Compound; Space group; Case; Functional; Remark; Result; measured
Zr2PdAl; P4/mmm; tantalum atom occupying a zirconium lattice site (Ta_Zr), 1 out of 16; r²SCAN; -; electronic DOS in a window of about ±0.4 eV centered on the Fermi energy 0.699 states/eV per atom; -
MgCuPI; Pmm2; neutral phosphorus antisite on the copper site (P_Cu), supercell of 32 atoms; LDA; -; electronic DOS in a window of about ±0.4 eV centered on the Fermi energy 0.396 states/eV per atom; -
Hf2Ti2VN5; R-3m; neutral hafnium antisite on the titanium site (Hf_Ti), supercell of 40 atoms; r²SCAN; -; electronic DOS in a window of about ±0.4 eV centered on the Fermi energy 0.405 states/eV per atom; -
BaLaZn4; P6/mmm; Ca substituting for Ba, 25% Ca; GGA-PBEsol; -; electronic DOS in a window of about ±0.4 eV centered on the Fermi energy 0.710 states/eV per atom; -
Pt2In3; P-3m1; silver atom occupying a platinum lattice site (Ag_Pt), x_Ag = 8.33%; OFR2; -; electronic DOS in a window of about ±0.4 eV centered on the Fermi energy 0.263 states/eV per atom; -
WRh3; P63/mmc; zirconium atom occupying a tungsten lattice site (Zr_W), 1 out of 6; HSE; doubtful: the average over energy may be far from the value at the Fermi level itself, and can even change the other way; electronic DOS in a window of about ±0.4 eV centered on the Fermi energy 0.517 states/eV per atom; -
CoPt3; Pm-3m; -; r²SCAN+rVV10; -; "electronic DOS in a window of about ±0.4 eV centered on the Fermi energy 0.785 states/eV per atom; spin polarisation in the vicinity of the Fermi level -17.73 %; maximum local spin moment 2.271 Bohr magnetons"; ordered moment = 1.64 μB (L1_2 ordered, for Co, bulk, chemically ordered, polarized neutron scattering)
Sr2Pt3AgSn4; P-4m2; neutral tin vacancy (V_Sn) (site 3 of 3), supercell of 30 atoms; GGA-PBEsol; -; electronic DOS in a window of about ±0.4 eV centered on the Fermi energy 0.473 states/eV per atom; -
CaRu2P2; I4/mmm; magnesium atom occupying a calcium lattice site (Mg_Ca), 1 out of 5; r²SCAN+SOC; -; electronic DOS in a window of about ±0.4 eV centered on the Fermi energy 0.296 states/eV per atom; -
LaZnGa3; I4mm; germanium atom occupying a gallium lattice site (Ge_Ga) (5-fold site), 1 out of 15; HSE; -; electronic DOS in a window of about ±0.4 eV centered on the Fermi energy 0.228 states/eV per atom; -
Zr7TaC4N4; Pm; bismuth atom occupying a zirconium lattice site (Bi_Zr) (site 3 of 7), 1 out of 21; HSEsol; -; electronic DOS in a window of about ±0.4 eV centered on the Fermi energy 0.226 states/eV per atom; -
AuCu5; Cmmm; -; rev-vdW-DF2; -; electronic DOS in a window of about ±0.4 eV centered on the Fermi energy 0.290 states/eV per atom; -
MgSc2Sn2; P4/mbm; neutral scandium antisite on the tin site (Sc_Sn), supercell of 30 atoms; WC; -; electronic DOS in a window of about ±0.4 eV centered on the Fermi energy 0.683 states/eV per atom; -
La8Sn5Te; I-4; neutral Sn-on-La antisite (site 1 of 2), 28-atom cell; r²SCAN+SOC; -; electronic DOS in a window of about ±0.4 eV centered on the Fermi energy 0.666 states/eV per atom; -
Pd25Ge9; P-3; Pt substituting for Pd (next to 3 Ge and 9 Pd), 1 in 25; r²SCAN; -; electronic DOS in a window of about ±0.4 eV centered on the Fermi energy 0.416 states/eV per atom; -
TiAlNb2C4; P-1; neutral Ti vacancy, 32-atom cell; HSE; -; electronic DOS in a window of about ±0.4 eV centered on the Fermi energy 0.186 states/eV per atom; -